Simulation summary

compound, space group, case, method, result
(112̄0)-oriented AlB₂P₃ surface, "P3m1, no. 156", 8.5 Å film, DFT (PBE), mean nearest-neighbour (NN) spacing 2.012 angstrom; slab thickness d between the centres of the outermost atoms 7.990 angstrom; smallest interatomic separation 1.914 angstrom
L12 PtAu₃, "Pm3̄m, no. 221", -, SevenNet-l3i5 (machine-learned potential), mean atomic volume 17.3 A^3/atom
In₄AlP₃As₂, "Cm, no. 8", "Si-for-P substitution (next to 4 In), 1 in 9", DFT (PBEsol), calculated width of the largest electronic gap close to E_F 0.230 eV; calculated energy of the lowest unoccupied state relative to the highest occupied state 0.000 eV
MoReSe₄, "Pmma, no. 51", "two-dimensional structure, 2 layers", DFT-LDA, DOS within ~0.2 eV of E_F 0.409 states/eV per atom